DFT results

Compound; Symmetry; Functional; Result; expt.
Rb2TaSbO6; C2/m; r²SCAN; V/N 16.6 Å³/atom; -
Li11Sb2N7; P1; r2SCAN+rVV10; ΔHf -0.48 eV per atom; -
Ag3Sb; I4/mmm; r²SCAN; "density 9.49 g cm⁻³; cohesion energy 2.73 eV per atom; electronic density of states at the Fermi level N(EF) 0.329 per eV per atom"; Ag3Sb (dyscrasite, Pmm2): density 9.74 g/cm³
Li3(CN2)(N3); Cmcm; r²SCAN; "density 1.67 g cm⁻³; signed distance to the hull of all other phases (positive above) 59 meV atom⁻¹; cohesion energy 4.49 eV per atom"; -
RhAl2; I4/mmm; r²SCAN; V/N 14.0 Å³/atom; -
TaMoN; P4/nmm; r²SCAN; K0 323 GPa; -
U2BC; P2_1/m; r²SCAN; V/N 14.3 Å³/atom; -
Rb3Au3PbTe; R3m; r2SCAN+rVV10; computed Eg 0.88 eV; -